Relaxed structures from a DFT study of an ordered monolayer of the amine C4H11N (R-NH2 → RNH2*, R = butyl) on bare α-Al2O3(1-102)

They can include metastable forms, forms that only their symmetry keeps from distorting, and reference structures, such as a clean host or a free molecule. Many lattices were held, and may come from another functional. Learned potentials proposed many of the starting structures, and made any amorphous part.

A slab (12 Al, 4 C, 11 H, 1 N and 18 O atoms), relaxed in rev-vdW-DF2 with the first 10 atoms held:
46
Lattice="4.1846 -2.2544 0 2.4292 4.5089 0 0 0 36" pbc="T T F"
O 1.942 0.214 1
O 2.412 2.869 1
Al 1.066 1.7 1.405
Al 4.136 2.955 1.405
O 3.613 -1.349 1.92
O 4.373 1.151 1.92
Al 2.884 0.315 2.686
Al 6.163 1.457 2.686
O 1.775 1.754 3.135
O 3.791 3.577 3.135
O 3.475 -0.106 4.429
O 5.487 1.719 4.427
Al 5.289 -0.198 4.822
Al 4.408 3.176 4.82
O 1.23 0.343 5.533
O 2.91 2.348 5.538
Al 3.035 0.636 6.239
Al 2.173 4.019 6.262
O 2.838 -1.286 6.624
O 4.849 0.548 6.623
O 2.344 0.92 7.922
O 2.766 3.612 7.966
Al 2.149 -1.037 8.357
Al 5.455 0.14 8.364
O 3.966 -0.706 9.116
O 4.706 1.772 9.134
Al 3.094 0.973 9.622
Al 2.397 4.266 9.851
O 1.763 -0.21 10.125
O 2.213 2.435 10.124
H 2.549 -1.325 11.21
H 4.942 -0.403 11.599
N 5.823 2.678 11.598
H 5.512 1.926 12.222
C 4.234 -0.844 12.328
H 3.594 -0.035 12.732
H 1.372 -0.11 13.086
H 2.578 2.043 13.265
C 0.842 0.783 13.467
C 1.848 1.775 14.053
H 4.34 -1.825 14.263
H 5.506 0.459 14.313
H 3.086 0.295 15.077
C 2.568 1.245 15.292
H 3.319 1.962 15.662
H 1.855 1.054 16.111

A slab (12 Al, 4 C, 11 H, 1 N and 18 O atoms), relaxed in rev-vdW-DF2 with the first 10 atoms held:
46
Lattice="4.1846 -2.2544 0 2.4292 4.5089 0 0 0 36" pbc="T T F"
O 1.942 0.214 1
O 2.412 2.869 1
Al 1.066 1.7 1.405
Al 4.136 2.955 1.405
O 3.613 -1.349 1.92
O 4.373 1.151 1.92
Al 2.884 0.315 2.686
Al 6.163 1.457 2.686
O 1.775 1.754 3.135
O 3.791 3.577 3.135
O 3.475 -0.106 4.426
O 5.487 1.72 4.429
Al 5.285 -0.206 4.82
Al 4.41 3.184 4.823
O 1.232 0.343 5.537
O 2.911 2.345 5.532
Al 2.163 4.015 6.237
Al 3.034 0.646 6.261
O 2.846 -1.282 6.622
O 4.851 0.538 6.624
O 2.782 3.595 7.918
O 2.366 0.919 7.965
Al 2.173 -1.003 8.364
Al 5.437 0.101 8.358
O 3.949 -0.729 9.13
O 4.713 1.8 9.116
Al 2.415 4.25 9.615
Al 3.113 0.97 9.842
O 1.69 -0.198 10.122
O 2.152 2.49 10.119
H 5.007 0.404 11.255
N 4.047 0.686 11.601
H 4.182 2.764 11.842
H 3.644 -0.119 12.094
C 4.098 1.87 12.49
H 6.204 1.857 12.993
H 3.122 1.951 12.999
C 5.227 1.843 13.518
H 2.674 -0.539 13.917
H 5.2 0.895 14.091
C 5.143 3.022 14.49
H 0.658 0.86 14.96
H 4.185 2.971 15.037
C 3.873 -1.438 15.484
H 3.806 -0.56 16.146
H 6.311 2.171 16.121

A slab (12 Al, 4 C, 11 H, 1 N and 18 O atoms), relaxed in rev-vdW-DF2 with the first 10 atoms held:
46
Lattice="4.1846 -2.2544 0 2.4292 4.5089 0 0 0 36" pbc="T T F"
O 1.942 0.214 1
O 2.412 2.869 1
Al 1.066 1.7 1.405
Al 4.136 2.955 1.405
O 3.613 -1.349 1.92
O 4.373 1.151 1.92
Al 2.884 0.315 2.686
Al 6.163 1.457 2.686
O 1.775 1.754 3.135
O 3.791 3.577 3.135
O 3.475 -0.105 4.427
O 5.487 1.72 4.429
Al 5.285 -0.205 4.82
Al 4.412 3.184 4.823
O 1.233 0.343 5.537
O 2.911 2.346 5.531
Al 2.164 4.015 6.237
Al 3.034 0.647 6.261
O 2.847 -1.282 6.623
O 4.851 0.54 6.622
O 2.781 3.592 7.92
O 2.368 0.922 7.964
Al 2.175 -1.002 8.366
Al 5.437 0.102 8.355
O 3.952 -0.728 9.124
O 4.716 1.798 9.12
Al 2.42 4.251 9.616
Al 3.112 0.969 9.843
O 1.694 -0.197 10.114
O 2.155 2.491 10.133
H 5.032 0.455 11.242
N 4.054 0.656 11.606
H 3.604 -1.366 11.79
H 4.076 1.528 12.148
C 3.612 -0.474 12.442
H 2.56 -0.32 12.737
H 1.376 1.527 13.327
H 2.618 3.865 13.521
C 4.501 -0.753 13.65
C 4.193 -2.112 14.28
H 4.384 0.051 14.403
H 5.543 2.343 14.522
H 1.91 -0.095 15.322
C 0.829 -0.144 15.536
H 3.041 3.365 15.944
H 0.616 0.594 16.326

A slab (36 Al, 8 C, 22 H, 2 N and 54 O atoms), relaxed in rev-vdW-DF2 with the first 30 atoms held:
122
Lattice="-5.94 9.0178 0 -6.6137 -2.2544 0 0 0 36" pbc="T T F"
O -4.201 0.615 1
O -2.243 2.468 1
O -8.386 2.869 1
O -6.427 4.723 1
O -10.612 6.977 1
O -5.957 7.378 1
Al -5.548 -0.554 1.405
Al -2.478 0.701 1.405
Al -6.662 2.955 1.405
Al -3.119 3.955 1.405
Al -10.847 5.209 1.405
Al -7.303 6.209 1.405
O -7.185 -1.349 1.92
O -6.425 1.151 1.92
O -4.756 3.16 1.92
O -8.941 5.415 1.92
O -3.996 5.66 1.92
O -8.181 7.914 1.92
Al -7.914 0.315 2.686
Al -4.635 1.457 2.686
Al -8.82 3.712 2.686
Al -5.485 4.824 2.686
Al -9.669 7.078 2.686
Al -6.391 8.221 2.686
O -4.839 -0.501 3.135
O -2.823 1.323 3.135
O -9.023 1.754 3.135
O -7.008 3.577 3.135
O -11.192 5.831 3.135
O -6.594 6.263 3.135
O -7.322 -0.104 4.427
O -5.311 1.721 4.429
O -9.497 3.978 4.429
O -4.896 4.405 4.428
O -9.077 6.657 4.432
O -7.067 8.48 4.428
Al -5.509 -0.209 4.82
Al -2.203 0.92 4.817
Al -6.388 3.187 4.823
Al -3.086 4.312 4.818
Al -10.578 5.436 4.823
Al -7.261 6.565 4.825
O -3.702 0.091 5.532
O -7.889 2.353 5.53
O -2.951 2.6 5.528
O -7.136 4.855 5.539
O -5.457 6.857 5.541
O -11.324 7.104 5.535
Al -7.767 0.648 6.232
Al -4.448 1.768 6.232
Al -8.632 4.025 6.246
Al -9.507 7.395 6.245
Al -5.34 5.155 6.266
Al -6.199 8.519 6.265
O -5.953 0.548 6.621
O -1.338 0.973 6.615
O -5.524 3.226 6.63
O -3.521 5.054 6.619
O -9.719 5.479 6.635
O -7.696 7.303 6.638
O -4.269 -1.326 7.918
O -8.453 0.931 7.928
O -3.821 1.348 7.916
O -8.018 3.604 7.931
O -5.981 5.429 7.968
O -5.612 8.138 7.967
Al -5.371 0.109 8.343
Al -1.997 1.209 8.338
Al -9.57 2.388 8.349
Al -6.188 3.534 8.382
Al -10.436 5.737 8.377
Al -7.05 6.891 8.407
O -6.855 -0.689 9.126
O -1.92 -0.468 9.132
O -6.078 1.791 9.139
O -4.405 3.764 9.136
O -10.256 4.044 9.138
O -8.59 6.06 9.143
Al -7.706 0.997 9.643
Al -4.18 1.983 9.629
Al -9.463 7.742 9.629
Al -8.377 4.265 9.653
Al -5.246 5.483 9.895
Al -5.979 8.796 9.884
O -4.403 0.22 10.092
O -2.457 2.078 10.133
O -8.615 2.465 10.117
O -6.662 4.296 10.115
O -10.806 6.593 10.108
O -6.184 6.979 10.135
H -1.702 0.911 11.304
H -3.402 4.662 11.279
H -5.855 0.103 11.597
N -0.928 0.276 11.624
N -4.339 4.99 11.628
H -10.069 5.315 11.636
H -4.883 4.17 11.915
H -7.281 8.395 11.892
H -8.771 4.181 12.178
H -7.39 0.649 12.377
C -6.462 0.057 12.522
H -4.365 1.954 12.475
C -9.71 4.693 12.48
H -9.161 7.455 12.583
H -7.669 6.474 12.673
C -6.825 -1.398 12.781
C -4.154 5.896 12.785
H -5.903 -1.982 12.941
H -5.928 2.702 12.933
H -5.118 6.388 13.005
C -8.558 6.802 13.242
C -5.108 2.051 13.287
C -5.652 0.674 13.663
H -0.827 0.769 13.698
H -3.865 5.311 13.68
C -9.392 5.596 13.673
H -4.808 0.004 13.913
H -4.611 2.549 14.135
H -10.332 5.941 14.141
H -8.224 7.406 14.101
H -8.857 5.021 14.45
H -6.272 0.747 14.575

A slab (36 Al, 8 C, 22 H, 2 N and 54 O atoms), relaxed in rev-vdW-DF2 with the first 30 atoms held:
122
Lattice="12.5537 -6.7633 0 2.4292 4.5089 0 0 0 36" pbc="T T F"
O 10.311 -4.295 1
O 6.126 -2.041 1
O 10.781 -1.64 1
O 1.942 0.214 1
O 6.597 0.615 1
O 2.412 2.869 1
Al 9.435 -2.809 1.405
Al 12.505 -1.554 1.405
Al 5.251 -0.554 1.405
Al 8.32 0.701 1.405
Al 1.066 1.7 1.405
Al 4.136 2.955 1.405
O 11.982 -5.858 1.92
O 7.798 -3.603 1.92
O 12.742 -3.358 1.92
O 3.613 -1.349 1.92
O 8.558 -1.104 1.92
O 4.373 1.151 1.92
Al 11.253 -4.194 2.686
Al 14.532 -3.052 2.686
Al 7.069 -1.94 2.686
Al 10.348 -0.797 2.686
Al 2.884 0.315 2.686
Al 6.163 1.457 2.686
O 10.144 -2.755 3.135
O 12.16 -0.932 3.135
O 5.96 -0.501 3.135
O 7.975 1.322 3.135
O 1.775 1.754 3.135
O 3.791 3.577 3.135
O 11.846 -4.613 4.427
O 13.857 -2.792 4.428
O 7.658 -2.358 4.428
O 9.672 -0.532 4.427
O 3.474 -0.108 4.432
O 5.484 1.718 4.431
Al 9.468 -2.453 4.815
Al 12.784 -1.331 4.816
Al 5.288 -0.205 4.823
Al 8.592 0.929 4.824
Al 1.106 2.051 4.824
Al 4.405 3.179 4.823
O 9.605 -4.162 5.528
O 11.281 -2.157 5.529
O 5.414 -1.914 5.538
O 7.096 0.091 5.533
O 1.228 0.34 5.535
O 2.909 2.343 5.54
Al 11.405 -3.863 6.235
Al 10.541 -0.486 6.235
Al 6.343 1.761 6.249
Al 7.215 -1.61 6.258
Al 3.038 0.631 6.251
Al 2.171 4.012 6.26
O 11.217 -5.79 6.615
O 13.213 -3.959 6.629
O 7.038 -3.537 6.628
O 9.037 -1.704 6.614
O 2.829 -1.29 6.632
O 4.853 0.53 6.632
O 10.699 -3.573 7.927
O 11.173 -0.914 7.926
O 2.35 0.925 7.927
O 6.966 1.354 7.925
O 6.574 -1.342 7.962
O 2.745 3.617 7.968
Al 10.572 -5.558 8.343
Al 9.584 -2.114 8.342
Al 13.821 -4.378 8.379
Al 6.356 -3.246 8.377
Al 2.121 -1.023 8.375
Al 5.47 0.086 8.375
O 12.31 -5.206 9.121
O 8.151 -2.986 9.145
O 13.061 -2.724 9.146
O 3.959 -0.725 9.129
O 8.918 -0.459 9.119
O 4.7 1.779 9.13
Al 11.448 -3.506 9.629
Al 10.81 -0.256 9.626
Al 3.087 0.961 9.659
Al 6.592 1.993 9.653
Al 7.296 -1.273 9.877
Al 2.403 4.24 9.863
O 5.887 -2.455 10.111
O 10.559 -2.023 10.122
O 1.759 -0.222 10.097
O 6.346 0.235 10.101
O 2.174 2.424 10.124
O 10.103 -4.679 10.152
H 9.153 -1.977 11.284
H 11.189 -5.641 11.371
N 11.962 -6.293 11.639
N 8.259 -1.547 11.63
H 8.858 0.456 11.635
H 12.795 -5.735 11.868
H 12.308 -3.596 11.86
H 7.776 -2.22 12.236
C 8.579 -0.307 12.386
H 11.938 -1.995 12.503
H 6.498 0.182 12.495
C 12.494 -2.924 12.723
H 5.419 -2.236 12.727
C 13.986 -2.629 12.787
H 2.019 3.2 12.761
H 10.12 -4.294 12.999
H 9.438 -0.479 13.066
C 7.377 0.224 13.162
C 7.597 1.667 13.616
H 5.503 2.258 13.635
H 14.208 -2.111 13.737
C 10.417 -3.758 13.916
H 9.911 -2.778 13.897
C 11.934 -3.574 13.986
H 7.166 -0.424 14.035
H 12.433 -4.545 14.158
H 6.043 -2.793 14.295
C 6.375 2.267 14.31
H 4.126 -1.198 14.611
H 10.033 -4.316 14.785
H 12.192 -2.945 14.858
H 6.104 1.696 15.214

A slab (36 Al, 8 C, 22 H, 2 N and 54 O atoms), relaxed in rev-vdW-DF2 with the first 30 atoms held:
122
Lattice="12.5537 -6.7633 0 2.4292 4.5089 0 0 0 36" pbc="T T F"
O 10.311 -4.295 1
O 6.126 -2.041 1
O 10.781 -1.64 1
O 1.942 0.214 1
O 6.597 0.615 1
O 2.412 2.869 1
Al 9.435 -2.809 1.405
Al 12.505 -1.554 1.405
Al 5.251 -0.554 1.405
Al 8.32 0.701 1.405
Al 1.066 1.7 1.405
Al 4.136 2.955 1.405
O 11.982 -5.858 1.92
O 7.798 -3.603 1.92
O 12.742 -3.358 1.92
O 3.613 -1.349 1.92
O 8.558 -1.104 1.92
O 4.373 1.151 1.92
Al 11.253 -4.194 2.686
Al 14.532 -3.052 2.686
Al 7.069 -1.94 2.686
Al 10.348 -0.797 2.686
Al 2.884 0.315 2.686
Al 6.163 1.457 2.686
O 10.144 -2.755 3.135
O 12.16 -0.932 3.135
O 5.96 -0.501 3.135
O 7.975 1.322 3.135
O 1.775 1.754 3.135
O 3.791 3.577 3.135
O 11.843 -4.615 4.429
O 13.856 -2.788 4.428
O 7.661 -2.363 4.43
O 9.67 -0.537 4.43
O 3.476 -0.103 4.428
O 5.488 1.72 4.429
Al 13.652 -4.707 4.817
Al 9.474 -2.461 4.822
Al 12.777 -1.327 4.824
Al 5.29 -0.201 4.824
Al 8.59 0.924 4.822
Al 4.413 3.18 4.817
O 9.6 -4.169 5.539
O 11.281 -2.166 5.535
O 5.413 -1.913 5.53
O 7.093 0.09 5.537
O 1.234 0.347 5.531
O 2.911 2.352 5.531
Al 7.223 -1.622 6.244
Al 10.529 -0.495 6.248
Al 3.035 0.648 6.24
Al 2.172 4.02 6.239
Al 11.399 -3.867 6.26
Al 6.356 1.763 6.256
O 11.222 -5.794 6.63
O 13.219 -3.96 6.618
O 7.015 -3.545 6.627
O 9.038 -1.726 6.629
O 2.845 -1.278 6.619
O 4.844 0.552 6.63
O 6.538 -1.329 7.919
O 11.151 -0.907 7.925
O 2.331 0.941 7.933
O 2.801 3.594 7.934
O 10.753 -3.604 7.967
O 6.933 1.376 7.958
Al 13.767 -4.367 8.349
Al 10.539 -5.516 8.379
Al 6.306 -3.276 8.369
Al 9.649 -2.169 8.372
Al 2.202 -1.045 8.351
Al 5.46 0.141 8.378
O 8.141 -2.985 9.123
O 13.105 -2.721 9.119
O 3.95 -0.693 9.126
O 8.885 -0.472 9.125
O 12.334 -5.238 9.152
O 4.692 1.787 9.151
Al 7.277 -1.29 9.644
Al 3.077 1.002 9.637
Al 2.449 4.255 9.638
Al 10.775 -0.27 9.656
Al 11.46 -3.543 9.86
Al 6.594 2.014 9.855
O 10.068 -4.735 10.126
O 5.949 -2.467 10.097
O 10.512 -2.028 10.095
O 1.745 -0.18 10.139
O 6.376 0.182 10.092
O 2.2 2.49 10.157
H 13.347 -3.881 11.395
H 2.639 -1.355 11.445
N 12.381 -3.562 11.634
N 5.93 2.609 11.669
H 12.406 -2.55 11.816
H 12.009 -6.267 11.938
H 4.192 -1.237 12.043
H 5.054 0.782 12.139
H 7.72 0.915 12.159
H 6.327 -1.139 12.506
C 5.71 1.51 12.646
H 10.745 -4.312 12.732
H 8.819 -1.318 12.655
H 0.944 1.072 12.684
C 12.401 -5.719 12.817
C 11.846 -4.303 12.799
C 7.03 0.824 13.016
H 2.385 2.829 13.21
C 6.856 -0.658 13.349
H 5.184 1.879 13.544
C 8.19 -1.375 13.562
H 12.127 -3.797 13.739
H 8.043 -2.442 13.794
H 7.503 1.351 13.866
C 12.055 -6.492 14.086
C 2.605 3.409 14.122
H 13.387 -2.086 14.173
H 6.215 -0.779 14.244
H 3.7 3.525 14.176
H 8.76 -0.924 14.391
H 12.371 -5.901 14.965
H 2.287 2.816 14.994
